Relaxed structures from a DFT study of TaCl adsorbed on Al-terminated Al3Ta(110) precovered with 2.9 I per nm²

They can include metastable forms and reference structures, such as a clean host or a free molecule. Learned potentials proposed many of the starting structures, and made any amorphous part.

A slab (Al66ClI4Ta19), relaxed in rev-vdW-DF2 with the first 48 atoms held:
90
Lattice="10.8783 0 0 -2.7196 12.8247 0 0 0 25" pbc="T T F"
Al 1.36 2.138 6
Al 4.079 2.138 6
Al 6.799 2.138 6
Al 9.518 2.138 6
Al -1.36 6.412 6
Al 1.36 6.412 6
Al 4.079 6.412 6
Al 6.799 6.412 6
Al -1.36 10.687 6
Al 1.36 10.687 6
Al 4.079 10.687 6
Al 6.799 10.687 6
Al 0 0 7.36
Ta 2.72 0 7.36
Al 5.439 0 7.36
Ta 8.159 0 7.36
Ta 0 4.275 7.36
Al 2.72 4.275 7.36
Ta 5.439 4.275 7.36
Al 8.159 4.275 7.36
Al 0 8.55 7.36
Ta 2.72 8.55 7.36
Al 5.439 8.55 7.36
Ta 8.159 8.55 7.36
Al 1.36 2.138 8.72
Al 4.079 2.138 8.72
Al 6.799 2.138 8.72
Al 9.518 2.138 8.72
Al -1.36 6.412 8.72
Al 1.36 6.412 8.72
Al 4.079 6.412 8.72
Al 6.799 6.412 8.72
Al -1.36 10.687 8.72
Al 1.36 10.687 8.72
Al 4.079 10.687 8.72
Al 6.799 10.687 8.72
Ta 0 0 10.079
Al 2.72 0 10.079
Ta 5.439 0 10.079
Al 8.159 0 10.079
Al 0 4.275 10.079
Ta 2.72 4.275 10.079
Al 5.439 4.275 10.079
Ta 8.159 4.275 10.079
Ta 0 8.55 10.079
Al 2.72 8.55 10.079
Ta 5.439 8.55 10.079
Al 8.159 8.55 10.079
Al 1.36 2.132 11.426
Al 4.08 2.131 11.425
Al 6.797 2.132 11.422
Al 9.518 2.131 11.425
Al 1.364 6.407 11.42
Al 4.071 6.409 11.42
Al 6.799 6.402 11.424
Al 9.518 6.406 11.445
Al -1.359 10.698 11.425
Al 1.361 10.685 11.412
Al 4.078 10.682 11.413
Al 6.8 10.694 11.434
Ta 5.442 4.277 12.747
Ta 8.154 8.558 12.717
Ta -0.005 4.275 12.753
Ta 2.715 8.539 12.76
Ta -0.002 12.82 12.776
Ta 5.439 12.82 12.774
Al 0 0.029 12.962
Al 5.438 0.032 12.98
Al 2.718 4.279 12.993
Al 8.16 4.258 13.017
Al 0.003 8.55 12.987
Al 5.426 8.539 12.989
Al 6.8 2.13 14.145
Al 9.507 2.129 14.148
Al 6.79 6.341 14.115
Al 1.339 6.397 14.147
Al 4.088 6.393 14.147
Al -1.345 10.743 14.133
Al 1.383 10.691 14.059
Al 4.057 10.691 14.058
Al 6.79 10.742 14.146
Al 1.371 2.14 14.152
Al 4.073 2.139 14.151
Al 9.513 6.376 14.169
Ta 8.112 8.575 15.394
I 2.725 6.08 16.545
I -0.012 1.906 16.566
I 5.45 1.928 16.571
Cl 6.246 8.437 16.784
I -0.583 9.02 16.958

A slab (Al66ClI4Ta19), relaxed in rev-vdW-DF2 with the first 48 atoms held:
90
Lattice="10.8783 0 0 -2.7196 12.8247 0 0 0 25" pbc="T T F"
Al 1.36 2.138 6
Al 4.079 2.138 6
Al 6.799 2.138 6
Al 9.518 2.138 6
Al -1.36 6.412 6
Al 1.36 6.412 6
Al 4.079 6.412 6
Al 6.799 6.412 6
Al -1.36 10.687 6
Al 1.36 10.687 6
Al 4.079 10.687 6
Al 6.799 10.687 6
Al 0 0 7.36
Ta 2.72 0 7.36
Al 5.439 0 7.36
Ta 8.159 0 7.36
Ta 0 4.275 7.36
Al 2.72 4.275 7.36
Ta 5.439 4.275 7.36
Al 8.159 4.275 7.36
Al 0 8.55 7.36
Ta 2.72 8.55 7.36
Al 5.439 8.55 7.36
Ta 8.159 8.55 7.36
Al 1.36 2.138 8.72
Al 4.079 2.138 8.72
Al 6.799 2.138 8.72
Al 9.518 2.138 8.72
Al -1.36 6.412 8.72
Al 1.36 6.412 8.72
Al 4.079 6.412 8.72
Al 6.799 6.412 8.72
Al -1.36 10.687 8.72
Al 1.36 10.687 8.72
Al 4.079 10.687 8.72
Al 6.799 10.687 8.72
Ta 0 0 10.079
Al 2.72 0 10.079
Ta 5.439 0 10.079
Al 8.159 0 10.079
Al 0 4.275 10.079
Ta 2.72 4.275 10.079
Al 5.439 4.275 10.079
Ta 8.159 4.275 10.079
Ta 0 8.55 10.079
Al 2.72 8.55 10.079
Ta 5.439 8.55 10.079
Al 8.159 8.55 10.079
Al 1.355 2.136 11.425
Al 4.074 2.136 11.42
Al 6.8 2.135 11.416
Al 9.52 2.134 11.424
Al 1.362 6.407 11.419
Al 4.078 6.415 11.416
Al 6.798 6.404 11.429
Al 9.518 6.402 11.434
Al -1.356 10.699 11.432
Al 1.361 10.687 11.419
Al 4.077 10.684 11.414
Al 6.798 10.699 11.435
Ta 2.718 8.549 12.732
Ta 8.154 8.556 12.716
Ta -0.01 4.274 12.753
Ta 5.438 4.286 12.787
Ta -0.006 12.819 12.782
Ta 5.434 12.818 12.768
Al -0.001 0.032 12.957
Al 2.708 4.29 12.983
Al 8.163 4.265 13.004
Al 0.01 8.554 13.001
Al 5.423 8.558 13.014
Al 2.713 12.802 12.969
Al 4.083 2.127 14.064
Al 6.779 2.12 14.058
Al 9.489 2.136 14.145
Al 6.793 6.344 14.128
Al 1.33 6.412 14.136
Al 4.068 6.415 14.142
Al 9.515 6.395 14.135
Al -1.368 10.717 14.137
Al 1.345 10.685 14.14
Al 4.076 10.698 14.136
Al 1.376 2.153 14.152
Al 6.788 10.78 14.153
Ta 7.965 8.573 15.404
I 2.733 6.121 16.542
I 2.766 10.97 16.543
I -0.018 1.887 16.557
Cl 6.103 8.495 16.803
I -0.763 8.613 17.038

A slab (Al66ClI4Ta19), relaxed in rev-vdW-DF2 with the first 48 atoms held:
90
Lattice="10.8783 0 0 -2.7196 12.8247 0 0 0 25" pbc="T T F"
Al 1.36 2.138 6
Al 4.079 2.138 6
Al 6.799 2.138 6
Al 9.518 2.138 6
Al -1.36 6.412 6
Al 1.36 6.412 6
Al 4.079 6.412 6
Al 6.799 6.412 6
Al -1.36 10.687 6
Al 1.36 10.687 6
Al 4.079 10.687 6
Al 6.799 10.687 6
Al 0 0 7.36
Ta 2.72 0 7.36
Al 5.439 0 7.36
Ta 8.159 0 7.36
Ta 0 4.275 7.36
Al 2.72 4.275 7.36
Ta 5.439 4.275 7.36
Al 8.159 4.275 7.36
Al 0 8.55 7.36
Ta 2.72 8.55 7.36
Al 5.439 8.55 7.36
Ta 8.159 8.55 7.36
Al 1.36 2.138 8.72
Al 4.079 2.138 8.72
Al 6.799 2.138 8.72
Al 9.518 2.138 8.72
Al -1.36 6.412 8.72
Al 1.36 6.412 8.72
Al 4.079 6.412 8.72
Al 6.799 6.412 8.72
Al -1.36 10.687 8.72
Al 1.36 10.687 8.72
Al 4.079 10.687 8.72
Al 6.799 10.687 8.72
Ta 0 0 10.079
Al 2.72 0 10.079
Ta 5.439 0 10.079
Al 8.159 0 10.079
Al 0 4.275 10.079
Ta 2.72 4.275 10.079
Al 5.439 4.275 10.079
Ta 8.159 4.275 10.079
Ta 0 8.55 10.079
Al 2.72 8.55 10.079
Ta 5.439 8.55 10.079
Al 8.159 8.55 10.079
Al 1.366 2.14 11.444
Al 4.072 2.148 11.427
Al 6.801 2.141 11.409
Al 9.524 2.131 11.418
Al 1.359 6.413 11.419
Al 4.081 6.417 11.421
Al 6.792 6.413 11.425
Al 9.509 6.412 11.419
Al -1.364 10.672 11.421
Al 1.361 10.681 11.415
Al 4.078 10.682 11.424
Al 6.797 10.684 11.419
Ta 5.44 12.811 12.741
Ta -0.004 4.249 12.792
Ta 5.43 4.272 12.751
Ta 2.706 8.55 12.777
Ta 8.145 8.556 12.764
Ta 0.001 12.796 12.766
Al 5.458 0.012 12.969
Al 10.861 0.006 13.005
Al 2.723 4.318 12.963
Al 8.146 4.278 13.025
Al 5.427 8.544 12.967
Al -0.01 8.563 12.98
Al 6.801 2.134 14.05
Al 9.473 2.121 14.095
Al 4.081 2.199 14.125
Al -1.361 6.427 14.059
Al 1.33 6.426 14.068
Al 6.821 6.414 14.142
Al 1.362 10.667 14.099
Al 4.046 10.684 14.15
Al 6.783 10.68 14.139
Al 1.361 2.278 14.203
Al 4.049 6.414 14.151
Al -1.412 10.596 14.163
Ta 2.543 0.156 15.412
Cl 4.508 0.699 16.613
I 5.434 6.477 16.559
I 5.415 10.627 16.558
I 0.189 0.86 16.768
I -0.367 10.373 16.799

A slab (Al66ClI4Ta19), relaxed in rev-vdW-DF2 with the first 48 atoms held:
90
Lattice="10.8783 0 0 -2.7196 12.8247 0 0 0 25" pbc="T T F"
Al 1.36 2.138 6
Al 4.079 2.138 6
Al 6.799 2.138 6
Al 9.518 2.138 6
Al -1.36 6.412 6
Al 1.36 6.412 6
Al 4.079 6.412 6
Al 6.799 6.412 6
Al -1.36 10.687 6
Al 1.36 10.687 6
Al 4.079 10.687 6
Al 6.799 10.687 6
Al 0 0 7.36
Ta 2.72 0 7.36
Al 5.439 0 7.36
Ta 8.159 0 7.36
Ta 0 4.275 7.36
Al 2.72 4.275 7.36
Ta 5.439 4.275 7.36
Al 8.159 4.275 7.36
Al 0 8.55 7.36
Ta 2.72 8.55 7.36
Al 5.439 8.55 7.36
Ta 8.159 8.55 7.36
Al 1.36 2.138 8.72
Al 4.079 2.138 8.72
Al 6.799 2.138 8.72
Al 9.518 2.138 8.72
Al -1.36 6.412 8.72
Al 1.36 6.412 8.72
Al 4.079 6.412 8.72
Al 6.799 6.412 8.72
Al -1.36 10.687 8.72
Al 1.36 10.687 8.72
Al 4.079 10.687 8.72
Al 6.799 10.687 8.72
Ta 0 0 10.079
Al 2.72 0 10.079
Ta 5.439 0 10.079
Al 8.159 0 10.079
Al 0 4.275 10.079
Ta 2.72 4.275 10.079
Al 5.439 4.275 10.079
Ta 8.159 4.275 10.079
Ta 0 8.55 10.079
Al 2.72 8.55 10.079
Ta 5.439 8.55 10.079
Al 8.159 8.55 10.079
Al 1.357 2.134 11.408
Al 4.087 2.127 11.427
Al 6.793 2.135 11.444
Al 9.513 2.143 11.418
Al -1.358 6.415 11.419
Al 1.361 6.418 11.424
Al 4.077 6.418 11.415
Al 6.803 6.428 11.421
Al -1.353 10.687 11.425
Al 1.358 10.683 11.421
Al 4.08 10.687 11.419
Al 6.808 10.688 11.419
Ta -0.002 4.289 12.741
Ta 2.729 0.004 12.751
Ta 8.163 0.027 12.792
Ta 5.438 4.303 12.765
Ta 2.733 8.55 12.776
Ta 8.173 8.543 12.764
Al 2.7 4.263 12.969
Al 8.176 4.268 13.004
Al 5.449 8.537 12.981
Al 0.012 8.555 12.967
Al -2.707 12.822 13.025
Al 2.716 12.781 12.962
Al 1.357 2.142 14.05
Al 4.078 2.075 14.126
Al 9.563 2.154 14.094
Al -1.343 6.419 14.139
Al 1.394 6.416 14.149
Al 4.079 6.433 14.101
Al -1.382 10.687 14.142
Al 4.109 10.674 14.068
Al 6.8 10.673 14.059
Al 6.797 1.999 14.203
Al 6.851 6.502 14.162
Al 1.39 10.685 14.151
Ta 5.615 4.121 15.412
Cl 3.653 3.582 16.618
I 0.029 6.47 16.558
I 0.006 10.621 16.559
I 7.968 3.42 16.771
I 5.799 6.732 16.798

A slab (Al66I4Ta18), relaxed in rev-vdW-DF2 with the first 48 atoms held:
88
Lattice="10.8783 0 0 -2.7196 12.8247 0 0 0 25" pbc="T T F"
Al 1.36 2.138 6
Al 4.079 2.138 6
Al 6.799 2.138 6
Al 9.518 2.138 6
Al -1.36 6.412 6
Al 1.36 6.412 6
Al 4.079 6.412 6
Al 6.799 6.412 6
Al -1.36 10.687 6
Al 1.36 10.687 6
Al 4.079 10.687 6
Al 6.799 10.687 6
Al 0 0 7.36
Ta 2.72 0 7.36
Al 5.439 0 7.36
Ta 8.159 0 7.36
Ta 0 4.275 7.36
Al 2.72 4.275 7.36
Ta 5.439 4.275 7.36
Al 8.159 4.275 7.36
Al 0 8.55 7.36
Ta 2.72 8.55 7.36
Al 5.439 8.55 7.36
Ta 8.159 8.55 7.36
Al 1.36 2.138 8.72
Al 4.079 2.138 8.72
Al 6.799 2.138 8.72
Al 9.518 2.138 8.72
Al -1.36 6.412 8.72
Al 1.36 6.412 8.72
Al 4.079 6.412 8.72
Al 6.799 6.412 8.72
Al -1.36 10.687 8.72
Al 1.36 10.687 8.72
Al 4.079 10.687 8.72
Al 6.799 10.687 8.72
Ta 0 0 10.079
Al 2.72 0 10.079
Ta 5.439 0 10.079
Al 8.159 0 10.079
Al 0 4.275 10.079
Ta 2.72 4.275 10.079
Al 5.439 4.275 10.079
Ta 8.159 4.275 10.079
Ta 0 8.55 10.079
Al 2.72 8.55 10.079
Ta 5.439 8.55 10.079
Al 8.159 8.55 10.079
Al 1.356 2.137 11.416
Al 4.084 2.136 11.417
Al 6.803 2.144 11.426
Al 9.514 2.146 11.425
Al -1.36 6.419 11.42
Al 1.362 6.42 11.42
Al 4.08 6.418 11.421
Al 6.796 6.418 11.421
Al -1.358 10.679 11.423
Al 1.359 10.68 11.421
Al 4.077 10.689 11.417
Al 6.803 10.687 11.418
Ta 0.003 4.281 12.74
Ta 5.437 4.279 12.743
Ta 8.161 0.013 12.764
Ta 2.723 8.549 12.76
Ta 8.158 8.534 12.767
Ta 0 12.806 12.753
Al 2.721 4.293 13.029
Al 8.158 4.264 12.989
Al 0.002 8.543 12.956
Al 5.439 8.518 12.97
Al -2.717 12.82 13.033
Al 2.719 12.823 13.028
Al 1.373 2.149 14.046
Al 4.066 2.15 14.048
Al 6.772 2.147 14.143
Al 9.549 2.146 14.142
Al 1.384 6.423 14.136
Al 4.072 6.422 14.139
Al 6.801 6.406 14.142
Al 9.504 6.405 14.139
Al -1.394 10.67 14.136
Al 1.394 10.675 14.134
Al 4.102 10.673 14.052
Al 6.783 10.67 14.054
I 8.162 2.487 16.546
I 0.005 6.431 16.548
I 0.004 10.604 16.541
I 5.446 6.625 16.566
